{"compound": "rhombohedral Zn₅S₃Te₂", "space_group": "R3m", "system": "chlorine substitutional on sulfur (site 3 of 3), site fraction 1/12", "method": "DFT-PBEsol", "substitution energy E_sub [eV]": 1.2}
{"compound": "monoclinic Sb₄Te₃", "space_group": "C2/m", "system": "manganese substitutional on antimony (site 4 of 4), site fraction 1/24", "method": "r2SCAN+rVV10", "remark": "doubtful: it includes the strain energy of another functional's geometry", "substitution energy E_sub [eV]": -0.8}
{"compound": "tetragonal Sr₂MgIn₇", "space_group": "P4̄m2", "system": "tin substitutional on indium (site 2 of 5), site fraction 1/28", "method": "DFT-HSE06", "substitution energy E_sub [eV]": 0.3}
{"compound": "hexagonal TiTa₂AlC₂", "space_group": "P6₃/mmc", "system": "silicon substitutional on aluminum, site fraction 1/8", "method": "DFT-PBEsol", "substitution energy E_sub [eV]": 0.0}